Simulation summary

[PBEsol on r²SCAN geometries] AlSb in F-43m, recoiling Al atom, bonded to 4 Sb, 144-atom cell at 0 K, kicked along [0.27 -0.77 1], 48° from pointing at a bonded neighbour, on a line that passes 1.1 Å from the Al atom 4.2 Å ahead, one trajectory after a recoil of 9.95 eV (remark: not checked against measurements): stored energy of the relaxed damage = 3.82 eV
[r2SCAN meta-GGA] t-HfO2, cobalt-for-hafnium substitution (remark: this charge state isn't settled): m_loc(Co), q = +6, PAW-sphere projection = 1.27 μ_B, m_loc(Co), q = +4, PAW-sphere projection = 0.80 μ_B, m_loc(Co), q = -1, PAW-sphere projection = 3.06 μ_B, m_loc(Co), q = -2, PAW-sphere projection = 2.68 μ_B, m_loc(Co), q = -4, PAW-sphere projection = 1.46 μ_B
[ωB97M-V/SMD//B3LYP-D4 with 12 explicit outer waters] aqueous-phase [Sn(C2H7NO)(OH)(H2O)]+, seesaw, singlet, ligand bound by 1 alcohol OH and 1 amine N, protonated at coordinated alcohol O; ligand, in any protonation state: ethanolamine: total charge on the outer waters from IAO population analysis = 0.10 e
[DFT (PBEsol)] amorphous SiO2 with a surface OH density of 4.1 nm⁻², band of the Si-O stretch of O bonded to C and Si (mixed with the C-C stretch of CH3 bonded to C; one mode per cell) at the reacting site after the step O-H* + SiMe3(OEt) → O-SiMe2(OEt)* + CH4, 1.5 nm² cell (remark: not checked against measurements; one small patch, and a learned potential made the glass; the product may have lower forms): infrared intensity per cell for polarization perpendicular to the surface = 2.3 km/mol
[harmonic transition-state theory on RPBE//rev-vdW-DF2] CO2* → CO* + O* step on Mo3Si(110) with Si termination and 3.0 CO per nm² preadsorbed, 1.35 nm² cell: base-10 logarithm of the per-site reverse rate constant in s⁻¹ at 300 °C and unit coverages = 0.3
[r2SCAN meta-GGA] NbSi2 in P6_222, added In atom, having taken the site of one Si, which it pushed off: local magnetic moment on In = 0 μ_B, relaxation volume = 26.7 Å3, minimum In-Si distance = 2.66 Å, minimum In-Nb distance = 2.73 Å
[PBEsol on HSE06 geometries] HfZrO4 in Pc, platinum-for-hafnium substitution, polar orthorhombic phase, Hf and Zr in alternate (001) planes, charge +1, spin 1/2, about C1 symmetry, nucleus: Hf with 7 O at 2.01 to 2.43 Å, 2.43 Å from the atom with the most spin: Voronoi spin population of the atom = -0.003 electrons
[LAK ΔSCF on r²SCAN geometries] amorphous In-Zn-O with In:Zn = 2:1, Zn atom (neighbours O at 1.99, 2.06, 2.08, 2.10 and 2.27 Å; nearest metal In at 2.82 Å), defect-free, quenched sample 4 (remark: not checked against measurements; a learned potential made the glass): core-electron binding energy shift ΔCEBE of Zn 2p from the Zn mean in the defect-free film = -0.11 eV